- a-Si0.81Ta0.19O1.323N0.515: r2SCAN (remark: a learned potential made the glass) formation energy -2.282 eV per atom
- amorphous 72.6SiO2-27.4Y2O3 (mol%): r2SCAN (remark: a learned potential made the glass) formation energy -3.294 eV per atom
- amorphous 86.4SiO2-8Y2O3-5.7Al2O3 (mol%): r2SCAN (remark: a learned potential made the glass) formation energy -3.038 eV per atom
- a-Si0.72Ta0.14Y0.14O1.405N0.396: r2SCAN (remark: a learned potential made the glass) formation energy -2.542 eV per atom
- amorphous 66.3SiO2-12.4La2O3-21.3SrO (mol%): r2SCAN (remark: a learned potential made the glass) formation energy -3.194 eV per atom
- amorphous Al57Y32Si11 oxide: r2SCAN (remark: a learned potential made the glass) formation energy -3.329 eV per atom
- a-Ge36Ga13Te40.8Se10.2: r²SCAN+D3 (remark: a learned potential made the glass) formation energy -0.078 eV per atom
- a-Ge18S57.4Se24.6: r²SCAN+D3 (remark: a learned potential made the glass) formation energy -0.104 eV per atom
- a-Al0.48Si0.47Sr0.05O1.181N0.353: r2SCAN (remark: a learned potential made the glass) formation energy -2.560 eV per atom
- amorphous 79.1SiO2-13Al2O3-7.9TiO2 (mol%): r2SCAN (remark: a learned potential made the glass) formation energy -2.952 eV per atom
- a-Si0.54Sr0.37Y0.09O0.809N0.517: r2SCAN (remark: a learned potential made the glass) formation energy -2.404 eV per atom
- a-Si0.47Y0.25Al0.18Ti0.1O0.968N0.545: r2SCAN (remark: a learned potential made the glass) formation energy -2.498 eV per atom
- a-Sb10Si6S84: r²SCAN+D3 (remark: a learned potential made the glass) formation energy -0.104 eV per atom
- amorphous Si63Y37 oxide: r2SCAN (remark: a learned potential made the glass) formation energy -3.222 eV per atom
- a-Ge40Se60: r²SCAN+D3 (remark: a learned potential made the glass) formation energy -0.179 eV per atom
- amorphous Si14Sb7Te79: r²SCAN+D3 (remark: a learned potential made the glass) formation energy 0.048 eV per atom